DFT results

When substitutional W on the Hf site adjacent to substitutional Al on the Hf site in m-HfO₂ (charge 0, spin 1/2, about C1 symmetry, nucleus: O with 1 W at 1.93 Å and 2 Hf at 2.16 Å, 1.93 Å from the atom with the most spin) is calculated with r2SCAN on HSE06 geometries, the integrated spin magnetization in the atom's Voronoi volume is 0.034 electrons.
When Be on Si's site next to Sc on Si's site in 4H-SiC (space group P63mc) (4H polytype, charge -2, spin 1/2, on the hexagonal site of Si and the quasi-cubic site of Si, about Cs symmetry, nucleus: Sc with 5 C at 2.10 to 2.79 Å, part of the defect, 2.11 Å from the atom with the most spin) is calculated with HSE06, the integrated spin magnetization in the atom's Voronoi volume is 0.104 electrons, the s-projected spin magnetization within the atom's PAW sphere is 0.008 electrons, the p-projected spin magnetization within the atom's PAW sphere is 0.031 electrons and the d-orbital spin population in the atom's PAW sphere is 0.099 electrons.
We ran DD-PBE0 on HSE06 geometries on substitutional Rh on the Zr site in monoclinic ZrO₂ (space group P2₁/c) (charge +1, spin 1, about C1 symmetry, nucleus: Rh with 6 O at 1.82 to 2.14 Å, part of the defect and with the most spin) and found that its integrated spin magnetization in the atom's Voronoi volume is 1.120 electrons.
When substitutional Pt in diamond-cubic Ge (space group Fd3̄m) (at the measured lattice, charge -1, spin 1/2, about Cs symmetry, nucleus: Ge with 4 Ge at 2.45 Å, 6.26 Å from the atom with the most spin, mean of 2 alike) is calculated with HSE06 (remark: sensitive to the k-mesh), the integrated spin magnetization in the atom's Voronoi volume is 0.012 electrons, the s-projected spin magnetization within the atom's PAW sphere is 0.002 electrons and the p-projected spin magnetization within the atom's PAW sphere is 0.005 electrons.